Calculated properties

When the reaction O-H* + O-SiH(NMe2)2* → (O)2SiH(NMe2)* + HNMe2 (later ligand exchange; following O-H* + SiH(NMe2)3 → O-SiH(NMe2)2* + HNMe2; the grafted Si is bonded to one O of the surface) on amorphous SiO2 with 4.1 OH per nm² (1.45 nm² cell) is calculated with r2SCAN+rVV10 (remark: one patch of a glass that a learned potential made), the Si-O internuclear distance across the new bond in the optimized product structure is 1.66 angstrom.